Simulation summary

Compound	Space group	Theory	Elastic stiffness coefficient c33 [GPa]	Elastic stiffness coefficient c44 [GPa]	Poisson's ratio ν_H in the Hill approximation	Speed of sound (longitudinal, polycrystalline) [km/s]	v_t (polycrystal) [km/s]	Debye temperature derived from elastic moduli [K]
Bi1 Cd1 Cl6 K1	P312, #149	PBEsol	12.38	6.02	0.327	2.534	1.286	136.5